Simulation summary

[rigid-ion Morse (force field)] pyrite-type SnO2 (space group Pa-3), +1.5% shear strain between [110] and [001]: energy relative to the unstrained cell = 0.951 meV/atom, shear stress = 1.826 GPa
[DFT-LDA] RbMgTlF4 (space group I4mm), +1.2% biaxial strain in the (001) plane: energy relative to the unstrained cell = 1.210 meV/atom, mean in-plane stress, positive in tension = 1.387 GPa
[SevenNet-0 (machine-learned potential)] CsInBr3 (space group Imm2), -4.5% biaxial strain in the (001) plane: energy relative to the unstrained cell = 11.04 meV/atom, mean in-plane stress, positive in tension = -0.929 GPa
[GGA-PBEsol] CdSiP2 (space group I-42d), +1.2% uniaxial strain along [110]: energy relative to the unstrained cell = 0.953 meV/atom, uniaxial stress, positive in tension = 1.210 GPa
[HSE] MgY3N (space group Pm-3m), +1.5% biaxial strain in the (001) plane: energy relative to the unstrained cell = 2.583 meV/atom, mean in-plane stress, positive in tension = 1.567 GPa
[SevenNet-l3i5 (machine-learned potential)] B1 indium mononitride, [110] axis strained uniaxially by -1.5%: energy relative to the unstrained cell = 2.083 meV/atom, uniaxial stress, positive in tension = -3.441 GPa
[MACE-MPA-0 (machine-learned potential)] VIrCo (space group P6₃/mmc, No. 194), +1.5% biaxial strain in (0001), no Poisson relaxation: energy relative to the unstrained cell = 9.949 meV/atom, mean in-plane stress, positive in tension = 8.090 GPa
[GGA-PBEsol] TiGeO₄ (space group I4̄m2, No. 119), -3.6% biaxial strain in (110), no Poisson relaxation (remark: doubtful: two programs disagree under PBEsol): energy relative to the unstrained cell = 39.93 meV/atom